Calculated properties

TaLuC₂ (space group R3̄m, rhombohedral) | r2SCAN meta-GGA | ρλ along the c-axis: 25.41 10⁻¹⁶ Ω m²
Zr₃Si₅ (space group P6̄2m, hexagonal) | MACE-MPA-0 (machine-learned potential) | cell volume per atom: 16.7 A^3/atom
Ti₃Te (space group Pm3̄n, cubic) | HSEsol | electronic density of states near the Fermi level (within about 0.2 eV): 1.032 states/eV per atom
LiScCaS₃ (space group C2/m, monoclinic) | r2SCAN meta-GGA | static k value: 17.1
WV3N4 (space group Pmm2), on the lattice of WMo3N4 | r2SCAN meta-GGA | λ: 0.248 | mean free path le of conduction electrons at 300 K: 7.190 nm
calcium monoaluminate (space group P2₁/m, monoclinic), (001) in-plane biaxial strain of +0.8% | DFT (PBEsol) | lowest Γ-point phonon frequency excluding acoustic modes (imaginary reported as negative): 145.8 1/cm
TlInBr2Cl (space group P1) | DFT (PBEsol) | cell volume per atom: 33.8 A^3/atom
Sc₂Mg₂N₂SO (space group I4/mmm, tetragonal) | RPA@r2SCAN (remark: doubtful: the cell and its end members may not have kept one structure) | enthalpy of mixing ΔH_mix from the P4/mmm end members MgScNO and MgScNS: 51.78 meV per atom